First-principles data

## Al3InO6 (space group C2/m)
HSEsol results
remark: doubtful: it includes the strain energy of another functional's geometry
Al2O3–In2O3 mixing energy (P63/mmc endmembers as reference): 87.07 meV/atom